LiAlSe2 (I-42d) / DFT (LDA) / energy of formation: -1.08 eV/atom
PdGeS2Te (C2/m) / vdW-DF-cx / energy of formation: -0.36 eV/atom
Sc4GaGeC2 (P-6m2) / DFT-PBEsol / energy of formation: -0.64 eV/atom
WMn2Al (Fm-3m) / SevenNet-0 (machine-learned potential) / energy of formation: -0.28 eV/atom
Au5Ag2 (C2/c) / MACE-MPA-0 (machine-learned potential) / energy of formation: -0.03 eV/atom
Sc4N2Te3 (Pnma) / PET-OMat-S (machine-learned potential) / energy of formation: -1.47 eV/atom
Li2MgSnSe3S (Pc) / SevenNet-0 (machine-learned potential) / energy of formation: -0.98 eV/atom
TiSnPt2Se8 (Cm) / rVV10 / energy of formation: -0.50 eV/atom
Ta5W4 (I4/mmm) / DFT-PBEsol / energy of formation: -0.09 eV/atom
Tl2ReBr6 (C2/m) / DFT-HSE06 (remark: not the ground state; doubtful: it includes the strain energy of another functional's geometry) / energy of formation: -0.74 eV/atom
BaSrPt2Pb6 (Amm2) / DFT-PBEsol / energy of formation: -0.42 eV/atom
Ca3Hf2TiIr3Ga3 (Imm2) / TM (remark: doubtful: it includes the strain energy of another functional's geometry) / energy of formation: -0.42 eV/atom
VPd2Cu (P4/mmm) / SevenNet-0 (machine-learned potential) / energy of formation: -0.15 eV/atom
Zr6MnSn2 (P-62m) / DFT (LDA) / energy of formation: -0.42 eV/atom
VMoS2TeSe (Pm) / rev-vdW-DF2 / energy of formation: -0.75 eV/atom
CsAcS2 (R3m) / DFT-r2SCAN / energy of formation: -2.18 eV/atom
Nb4B7C (P-6m2) / MS-B86bl / energy of formation: -0.48 eV/atom
MoNiAs (P-62m) / r2SCAN+rVV10 (remark: doubtful: it includes the strain energy of another functional's geometry) / energy of formation: -0.23 eV/atom
scheelite LiYF4 / DFT-PBEsol / energy of formation: -3.78 eV/atom
MgHgPb2P4 (I-4) / DFT-r2SCAN / energy of formation: -0.03 eV/atom
LaNiZn (P-62m) / DFT-PBEsol / energy of formation: -0.37 eV/atom
ScNiCu (I4mm) / PET-OMat-S (machine-learned potential) / energy of formation: -0.31 eV/atom
Ba3SrPd2Au (R3m) / DFT-r2SCAN / energy of formation: -0.55 eV/atom
Al2S2Se (I4_1md) / WC (remark: doubtful: it includes the strain energy of another functional's geometry) / energy of formation: -1.00 eV/atom